diffusion of C along the coincidence interface between Rh(111) and Ti-terminated TiN(111), surface cell ratio 16:13, misorientation 13.9°, ε1 = -0.4% and ε2 = -0.4% in TiN by RPBE (remark: the same calculation in r2SCAN missed its lab check; an idealized interface) => interstitial carbon energy relative to the most stable carbon state there 0.00 eV